{"formula": "tungsten silicide", "case": "(0001) slab, about 9 Å thick, with tin in place of the outermost silicon", "xc": "RPBE", "DOS within ~0.2 eV of EF [states/eV per atom]": 0.712}
{"formula": "(100) manganese monoarsenide surface", "sg": "Pnma", "case": "5.4 Å thick layer", "xc": "DFT-PBE", "DOS within ~0.2 eV of EF [states/eV per atom]": 0.667, "spin polarisation in the vicinity of the Fermi level [%]": -19.31, "largest local magnetic moment (spin contribution) [Bohr magnetons]": 3.076}
{"formula": "HfTiN2 (hafnium titanium nitride)", "sg": "P4/mmm", "xc": "DFT (LDA)", "DOS within ~0.2 eV of EF [states/eV per atom]": 0.382, "average vF [10⁵ m/s]": 7.778}
{"formula": "PtPdCo2", "sg": "Pmmm", "case": "(110) surface, 6.5 Å film", "xc": "WC", "DOS within ~0.2 eV of EF [states/eV per atom]": 1.210, "spin polarisation in the vicinity of the Fermi level [%]": -69.30, "largest local magnetic moment (spin contribution) [Bohr magnetons]": 2.047}
{"formula": "(0001) hcp technetium surface", "sg": "P63/mmc", "case": "13.2 Å thick layer", "xc": "DFT-PBE", "DOS within ~0.2 eV of EF [states/eV per atom]": 0.811}
{"formula": "(110) B2 IrAl surface", "case": "8.5 Å thick layer", "xc": "DFT-PBEsol", "DOS within ~0.2 eV of EF [states/eV per atom]": 0.415}
{"formula": "(010) MnP-type zirconium monotelluride surface", "case": "7.5 Å thick layer", "xc": "DFT-PBEsol", "DOS within ~0.2 eV of EF [states/eV per atom]": 0.672}
{"formula": "intermetallic CuAuSn", "case": "(001) slab, film thickness ca. 13 Å, Miller indices {001} in the underlying tetragonal lattice, Sb substitution at the outermost Sn positions", "xc": "DFT-r2SCAN", "remark": "doubtful", "DOS within ~0.2 eV of EF [states/eV per atom]": 0.378}
{"formula": "(110) intermetallic IrCoAl2 surface", "sg": "P4/mmm", "case": "8.3 Å thick layer", "xc": "DFT-PBEsol", "DOS within ~0.2 eV of EF [states/eV per atom]": 0.601, "largest local magnetic moment (spin contribution) [Bohr magnetons]": 0.000}
{"formula": "NiSi2", "sg": "Fm-3m", "case": "(111) surface, 6.3 Å film", "xc": "DFT-r2SCAN", "DOS within ~0.2 eV of EF [states/eV per atom]": 0.424}
{"formula": "intermetallic Zr3Al", "case": "(0001) slab, about 10 Å thick, with hafnium in place of the outermost zirconium", "xc": "WC", "DOS within ~0.2 eV of EF [states/eV per atom]": 1.438}
{"formula": "Rh3Te4", "sg": "C2/m", "xc": "AM05", "DOS within ~0.2 eV of EF [states/eV per atom]": 0.561}
{"formula": "VS2", "sg": "P-3m1", "xc": "PBE+D3(BJ)", "DOS within ~0.2 eV of EF [states/eV per atom]": 0.685, "average vF [10⁵ m/s]": 3.408}
{"formula": "(001) cobalt monoboride surface", "sg": "Pnma", "case": "7.8 Å thick layer", "xc": "DFT-PBE", "DOS within ~0.2 eV of EF [states/eV per atom]": 0.711}
{"formula": "RhPd2", "sg": "P-3m1", "xc": "DFT-PBE", "DOS within ~0.2 eV of EF [states/eV per atom]": 2.007, "average vF [10⁵ m/s]": 2.811}
{"formula": "PbGe", "sg": "F-43m", "case": "(110) surface, 13.6 Å film", "xc": "DFT (LDA)", "remark": "doubtful", "DOS within ~0.2 eV of EF [states/eV per atom]": 0.242}